Relaxed structures from a DFT study of NH3 adsorbed on Mo(321) precovered with 6.3 I per nm²

They can include metastable forms and reference structures, such as a clean host or a free molecule. Learned potentials proposed many of the starting structures, and made any amorphous part.

A slab (H3I7Mo66N), relaxed in rev-vdW-DF2 with the first 30 atoms held:
77
Lattice="9.9571 0 0 -1.9914 11.1768 0 0 0 25" pbc="T T F"
Mo 0 0 6
Mo 7.966 1.863 6
Mo 5.974 3.726 6
Mo 3.983 5.588 6
Mo 1.991 7.451 6
Mo 0 9.314 6
Mo 2.987 0.532 6.841
Mo 0.996 2.395 6.841
Mo 8.961 4.258 6.841
Mo 6.97 6.121 6.841
Mo 4.978 7.983 6.841
Mo 2.987 9.846 6.841
Mo 5.974 1.065 7.683
Mo 3.983 2.927 7.683
Mo 1.991 4.79 7.683
Mo 0 6.653 7.683
Mo 7.966 8.516 7.683
Mo 5.974 10.379 7.683
Mo 8.961 1.597 8.525
Mo 6.97 3.46 8.525
Mo 4.978 5.322 8.525
Mo 2.987 7.185 8.525
Mo 0.996 9.048 8.525
Mo -0.996 10.911 8.525
Mo 3.983 0.266 9.366
Mo 1.991 2.129 9.366
Mo 0 3.992 9.366
Mo 7.966 5.854 9.366
Mo 5.974 7.717 9.366
Mo 3.983 9.58 9.366
Mo 7.005 0.799 10.223
Mo 4.997 2.647 10.202
Mo 3.009 4.521 10.213
Mo 1.016 6.385 10.211
Mo -0.983 8.256 10.222
Mo 6.998 10.119 10.212
Mo 8 3.183 11.047
Mo 4.026 6.899 11.044
Mo 2.022 8.755 11.038
Mo 0.053 1.309 11.083
Mo 6.016 5.03 11.053
Mo 0.031 10.624 11.062
Mo 3.013 1.858 11.928
Mo 1.002 3.722 11.862
Mo -0.979 5.564 11.889
Mo 6.995 7.458 11.906
Mo 5.003 9.303 11.87
Mo 2.988 11.153 11.887
Mo 8.022 0.487 12.717
Mo 5.981 2.365 12.74
Mo 4.028 4.262 12.717
Mo 0.042 7.933 12.738
Mo 1.996 6.071 12.751
Mo 8.025 9.827 12.822
Mo 1.048 1.075 13.519
Mo 8.975 2.954 13.489
Mo 7.015 4.825 13.515
Mo 4.985 6.622 13.48
Mo 2.977 8.42 13.477
Mo 1.082 10.393 13.488
Mo 8.005 7.207 14.232
Mo 3.959 10.819 14.247
Mo 1.985 3.471 14.264
Mo 5.767 9.067 14.288
Mo 3.98 1.697 14.364
Mo 0.035 5.338 14.383
I 6.803 1.912 15.491
I 8.045 9.582 15.777
H 1.155 7.304 15.965
I 0.302 2.219 16.125
I 4.2 7.555 16.061
N 0.878 6.351 16.236
I 7.538 5.408 16.349
I 1.809 10.729 16.261
I 3.695 3.679 16.503
H 1.726 5.866 16.559
H 0.22 6.412 17.021

A slab (H3I7Mo66N), relaxed in rev-vdW-DF2 with the first 30 atoms held:
77
Lattice="9.9571 0 0 -1.9914 11.1768 0 0 0 25" pbc="T T F"
Mo 0 0 6
Mo 7.966 1.863 6
Mo 5.974 3.726 6
Mo 3.983 5.588 6
Mo 1.991 7.451 6
Mo 0 9.314 6
Mo 2.987 0.532 6.841
Mo 0.996 2.395 6.841
Mo 8.961 4.258 6.841
Mo 6.97 6.121 6.841
Mo 4.978 7.983 6.841
Mo 2.987 9.846 6.841
Mo 5.974 1.065 7.683
Mo 3.983 2.927 7.683
Mo 1.991 4.79 7.683
Mo 0 6.653 7.683
Mo 7.966 8.516 7.683
Mo 5.974 10.379 7.683
Mo 8.961 1.597 8.525
Mo 6.97 3.46 8.525
Mo 4.978 5.322 8.525
Mo 2.987 7.185 8.525
Mo 0.996 9.048 8.525
Mo -0.996 10.911 8.525
Mo 3.983 0.266 9.366
Mo 1.991 2.129 9.366
Mo 0 3.992 9.366
Mo 7.966 5.854 9.366
Mo 5.974 7.717 9.366
Mo 3.983 9.58 9.366
Mo 6.993 0.797 10.215
Mo 5.008 2.663 10.209
Mo 2.994 4.53 10.217
Mo 1.015 6.379 10.221
Mo -0.971 8.248 10.216
Mo 6.979 10.114 10.204
Mo 6.016 5.039 11.048
Mo 0.042 10.62 11.049
Mo 0.048 1.31 11.074
Mo 8.022 3.175 11.059
Mo 4.02 6.901 11.079
Mo 2.042 8.756 11.05
Mo 3.005 1.845 11.871
Mo 1.021 3.732 11.913
Mo -0.961 5.583 11.905
Mo 6.974 7.44 11.865
Mo 5.01 9.309 11.899
Mo 3.019 11.168 11.888
Mo 5.977 2.342 12.718
Mo 4.008 4.191 12.721
Mo -0.002 7.908 12.728
Mo 7.974 9.775 12.73
Mo 8.003 0.493 12.752
Mo 2.005 6.08 12.806
Mo 6.987 4.788 13.445
Mo 1.012 10.357 13.437
Mo 1.046 1.134 13.499
Mo 8.935 2.981 13.5
Mo 5.016 6.729 13.51
Mo 2.952 8.572 13.496
Mo 4.002 1.632 14.308
Mo 1.992 3.334 14.301
Mo 7.96 7.201 14.286
Mo 5.96 8.931 14.35
Mo 3.931 10.925 14.292
Mo -0.043 5.318 14.418
I 5.009 4.445 15.469
I -0.99 10.174 15.454
I 7.957 1.35 15.592
I 2.083 7.046 15.647
N 5.521 8.932 16.586
I 4.519 0.309 16.762
I 1.051 3.552 16.833
I 8.347 6.301 16.848
H 4.516 8.974 16.796
H 5.896 8.05 16.964
H 5.972 9.703 17.091

A slab (H3I7Mo66N), relaxed in rev-vdW-DF2 with the first 30 atoms held:
77
Lattice="9.9571 0 0 -1.9914 11.1768 0 0 0 25" pbc="T T F"
Mo 0 0 6
Mo 7.966 1.863 6
Mo 5.974 3.726 6
Mo 3.983 5.588 6
Mo 1.991 7.451 6
Mo 0 9.314 6
Mo 2.987 0.532 6.841
Mo 0.996 2.395 6.841
Mo 8.961 4.258 6.841
Mo 6.97 6.121 6.841
Mo 4.978 7.983 6.841
Mo 2.987 9.846 6.841
Mo 5.974 1.065 7.683
Mo 3.983 2.927 7.683
Mo 1.991 4.79 7.683
Mo 0 6.653 7.683
Mo 7.966 8.516 7.683
Mo 5.974 10.379 7.683
Mo 8.961 1.597 8.525
Mo 6.97 3.46 8.525
Mo 4.978 5.322 8.525
Mo 2.987 7.185 8.525
Mo 0.996 9.048 8.525
Mo -0.996 10.911 8.525
Mo 3.983 0.266 9.366
Mo 1.991 2.129 9.366
Mo 0 3.992 9.366
Mo 7.966 5.854 9.366
Mo 5.974 7.717 9.366
Mo 3.983 9.58 9.366
Mo 6.989 0.794 10.225
Mo 5.004 2.671 10.214
Mo 3.024 4.522 10.214
Mo 1.026 6.38 10.222
Mo -0.975 8.244 10.208
Mo 6.994 10.109 10.215
Mo 0.032 1.297 11.031
Mo 8.011 3.152 11.055
Mo 6.026 5.041 11.077
Mo 4.031 6.907 11.059
Mo 2.035 8.769 11.056
Mo 0.044 10.612 11.067
Mo 4.996 0.01 11.902
Mo 3.011 1.854 11.874
Mo 1 3.69 11.893
Mo -0.983 5.583 11.894
Mo 6.993 7.456 11.888
Mo 4.986 9.291 11.912
Mo 8.003 0.478 12.742
Mo 2.018 6.081 12.704
Mo 6.034 2.386 12.793
Mo 4.02 4.224 12.754
Mo 0.047 7.961 12.776
Mo 7.971 9.793 12.764
Mo 7.015 4.825 13.449
Mo 0.985 1.014 13.475
Mo 9.04 2.884 13.489
Mo 4.953 6.658 13.487
Mo 3.058 8.532 13.501
Mo 1.007 10.372 13.498
Mo -0.02 5.356 14.233
Mo 3.993 10.973 14.228
Mo 3.816 1.601 14.26
Mo 1.961 3.461 14.285
Mo 7.824 7.165 14.336
Mo 6.031 9.057 14.435
I 3.655 5.223 15.623
I 6.113 2.226 15.733
I 0.249 7.74 15.667
H 8.946 0.15 15.782
I 2.157 0.344 16.106
N 6.772 10.379 16.143
I -0.186 3.504 16.322
I 3.557 9.197 16.335
H 7.657 10.008 16.506
I 6.714 7.056 16.866
H 6.116 10.443 16.93

A slab (H3I7Mo66N), relaxed in rev-vdW-DF2 with the first 30 atoms held:
77
Lattice="9.9571 0 0 -1.9914 11.1768 0 0 0 25" pbc="T T F"
Mo 0 0 6
Mo 7.966 1.863 6
Mo 5.974 3.726 6
Mo 3.983 5.588 6
Mo 1.991 7.451 6
Mo 0 9.314 6
Mo 2.987 0.532 6.841
Mo 0.996 2.395 6.841
Mo 8.961 4.258 6.841
Mo 6.97 6.121 6.841
Mo 4.978 7.983 6.841
Mo 2.987 9.846 6.841
Mo 5.974 1.065 7.683
Mo 3.983 2.927 7.683
Mo 1.991 4.79 7.683
Mo 0 6.653 7.683
Mo 7.966 8.516 7.683
Mo 5.974 10.379 7.683
Mo 8.961 1.597 8.525
Mo 6.97 3.46 8.525
Mo 4.978 5.322 8.525
Mo 2.987 7.185 8.525
Mo 0.996 9.048 8.525
Mo -0.996 10.911 8.525
Mo 3.983 0.266 9.366
Mo 1.991 2.129 9.366
Mo 0 3.992 9.366
Mo 7.966 5.854 9.366
Mo 5.974 7.717 9.366
Mo 3.983 9.58 9.366
Mo 6.988 0.802 10.199
Mo 4.998 2.665 10.221
Mo 3.002 4.525 10.214
Mo 1.026 6.382 10.221
Mo -0.961 8.237 10.216
Mo 6.985 10.107 10.203
Mo 6.006 5.031 11.042
Mo 0.048 10.623 11.032
Mo 0.039 1.319 11.081
Mo 8.014 3.167 11.068
Mo 4.033 6.891 11.085
Mo 2.05 8.759 11.052
Mo 2.987 1.868 11.898
Mo 1.015 3.714 11.909
Mo -0.987 5.553 11.887
Mo 6.986 7.44 11.912
Mo 5.002 9.318 11.889
Mo 3.021 11.164 11.873
Mo 8.002 0.505 12.732
Mo 5.98 2.347 12.724
Mo 0.021 7.926 12.712
Mo 7.997 9.785 12.715
Mo 4.02 4.22 12.798
Mo 2.06 6.074 12.758
Mo 7.018 4.764 13.448
Mo 0.992 10.353 13.425
Mo 1.032 1.118 13.471
Mo 5.068 6.703 13.495
Mo 2.956 8.557 13.503
Mo 8.925 2.897 13.583
Mo 0.015 5.306 14.243
Mo 3.993 1.592 14.286
Mo 7.959 7.228 14.286
Mo 5.892 9.147 14.277
Mo 3.869 10.884 14.327
Mo 1.883 3.386 14.404
I -0.787 9.625 15.477
I 8.175 0.715 15.626
I 1.915 6.932 15.639
I 4.366 4.024 15.656
I 8.144 4.451 16.168
I 5.905 7.527 16.508
N 1.37 2.857 16.591
H 0.392 2.565 16.695
I 4.49 0.201 16.767
H 1.971 2.08 16.896
H 1.529 3.643 17.232

A slab (H3I7Mo66N), relaxed in rev-vdW-DF2 with the first 30 atoms held:
77
Lattice="9.9571 0 0 -1.9914 11.1768 0 0 0 25" pbc="T T F"
Mo 0 0 6
Mo 7.966 1.863 6
Mo 5.974 3.726 6
Mo 3.983 5.588 6
Mo 1.991 7.451 6
Mo 0 9.314 6
Mo 2.987 0.532 6.841
Mo 0.996 2.395 6.841
Mo 8.961 4.258 6.841
Mo 6.97 6.121 6.841
Mo 4.978 7.983 6.841
Mo 2.987 9.846 6.841
Mo 5.974 1.065 7.683
Mo 3.983 2.927 7.683
Mo 1.991 4.79 7.683
Mo 0 6.653 7.683
Mo 7.966 8.516 7.683
Mo 5.974 10.379 7.683
Mo 8.961 1.597 8.525
Mo 6.97 3.46 8.525
Mo 4.978 5.322 8.525
Mo 2.987 7.185 8.525
Mo 0.996 9.048 8.525
Mo -0.996 10.911 8.525
Mo 3.983 0.266 9.366
Mo 1.991 2.129 9.366
Mo 0 3.992 9.366
Mo 7.966 5.854 9.366
Mo 5.974 7.717 9.366
Mo 3.983 9.58 9.366
Mo 7 0.798 10.222
Mo 4.995 2.655 10.209
Mo 3.004 4.524 10.21
Mo 1.02 6.384 10.22
Mo -0.985 8.251 10.213
Mo 6.99 10.111 10.214
Mo 8.013 3.174 11.049
Mo 2.035 8.751 11.044
Mo 0.054 1.308 11.055
Mo 6.021 5.035 11.071
Mo 4.031 6.899 11.055
Mo 0.045 10.622 11.076
Mo 3.011 1.86 11.883
Mo 1.036 3.716 11.888
Mo -0.993 5.583 11.901
Mo 6.982 7.457 11.899
Mo 5.016 9.305 11.882
Mo 3 11.15 11.909
Mo 7.992 0.475 12.723
Mo 5.989 2.327 12.738
Mo 4.034 4.213 12.737
Mo 1.989 6.056 12.743
Mo 0.01 7.921 12.749
Mo 8.001 9.794 12.766
Mo 8.973 2.914 13.447
Mo 0.977 1.101 13.497
Mo 7.004 4.848 13.47
Mo 4.952 6.718 13.496
Mo 2.983 8.47 13.454
Mo 1.039 10.436 13.465
Mo 3.894 1.615 14.317
Mo 1.998 3.393 14.325
Mo 0.009 5.341 14.317
Mo 7.911 7.112 14.343
Mo 3.982 10.9 14.275
Mo 5.892 9.047 14.381
I 7.223 2.109 15.47
I 1.184 7.775 15.505
I 4.316 4.833 15.554
I -1.809 10.494 15.598
N 5.185 8.908 16.549
H 4.217 8.571 16.599
I 4.262 0.139 16.67
I 0.717 3.861 16.729
I 7.73 6.442 17.005
H 5.793 8.206 17.005
H 5.236 9.778 17.09
